{"formula": "LaMg2Ge2", "sg": "P-3m1", "xc": "PBE+D3(BJ)", "remark": "doubtful: it includes the strain energy of another functional's geometry", "heat of formation [eV atom⁻¹]": -0.5}
{"formula": "Ti2NbCN2", "sg": "I4mm", "xc": "PBEsol", "heat of formation [eV atom⁻¹]": -1.4}
{"formula": "WVN2", "sg": "P-6m2", "xc": "r²SCAN+rVV10", "remark": "doubtful: it includes the strain energy of another functional's geometry", "heat of formation [eV atom⁻¹]": -0.9}
{"formula": "Mo2NP", "sg": "P-6m2", "xc": "PBEsol", "heat of formation [eV atom⁻¹]": -0.5}
{"formula": "KCu2Se2", "sg": "I4/mmm", "xc": "PBEsol", "heat of formation [eV atom⁻¹]": -0.5}
{"formula": "Ag2Sn", "sg": "Fm-3m", "xc": "PBEsol", "heat of formation [eV atom⁻¹]": 0.1}
{"formula": "ordered Sn0.5Ge0.5S0.5Se0.5", "sg": "R3m", "xc": "rSCAN", "heat of formation [eV atom⁻¹]": -0.3}
{"formula": "PtCu", "sg": "P-6m2", "xc": "r²SCAN", "heat of formation [eV atom⁻¹]": -0.2}
{"formula": "AlZrCN", "sg": "R3m", "xc": "revTPSS", "remark": "doubtful: it includes the strain energy of another functional's geometry", "heat of formation [eV atom⁻¹]": -0.9}
{"formula": "NaAlGe", "sg": "P4/nmm", "xc": "PBE", "heat of formation [eV atom⁻¹]": -0.2}
{"formula": "Hf2TiC2N", "sg": "P3m1", "xc": "r²SCAN", "heat of formation [eV atom⁻¹]": -1.4}
{"formula": "ScAgSn", "sg": "F-43m", "xc": "PET-MAD-S 1.6 (machine-learned potential)", "heat of formation [eV atom⁻¹]": -0.5}
{"formula": "NbWC", "sg": "P4/nmm", "xc": "r²SCAN", "heat of formation [eV atom⁻¹]": -0.4}
{"formula": "ordered Ta0.5Nb0.5Si2", "sg": "P4/mmm", "xc": "rev-vdW-DF2", "heat of formation [eV atom⁻¹]": -0.4}
{"formula": "In5Sn", "sg": "R32", "xc": "PET-MAD-S 1.6 (machine-learned potential)", "heat of formation [eV atom⁻¹]": 0.1}
{"formula": "PbAs2O6", "sg": "P-31m", "xc": "r²SCAN", "remark": "doubtful: it includes the strain energy of another functional's geometry", "heat of formation [eV atom⁻¹]": -1.5}